Calculated properties

compound & case & theory & remark & quadrupole coupling C_Q of ¹⁷O [MHz] & field-gradient asymmetry η \\
\hline
amorphous InGaZnO4 (cooled at 3 K/ps) & O atom (neighbours Ga at 1.86 Å (which has 4 O), Zn at 2.00 Å (5 O), Zn at 2.09 Å (4 O), In at 2.11 Å (5 O); 3.54 Å from the defect) at interstitial H (charge -1; as H on metal; nearest metals Zn at 1.8 Å, In at 1.9 Å, Zn at 2.5 Å, In at 3.4 Å and Zn at 3.5 Å) & HSE06 on r2SCAN geometries & such values missed their lab check; a learned potential made the glass; usually not the lowest form at this charge; includes a lasting rearrangement of the glass & -2.48 & 0.60 \\